{"formula": "Au2Be", "sg": "I4/mmm", "case": "r2SCAN structure", "xc": "LAK", "mean Fermi velocity [×10⁵ m/s]": 13.3}
{"formula": "(Ga, Nb)-codoped t-ZrO₂ (P42/nmc) with dopants on 6.25% and 6.25% of cation sites, respectively", "case": "fully relaxed Zr₂₈Ga₂Nb₂O₆₄ supercell, one special quasi-random structure", "xc": "r2SCAN", "remark": "not checked against measurements; the tetragonal cell is distorted, and is tetragonal only on average; the cell is held, and may deform if free", "mean optical permittivity": 5.06}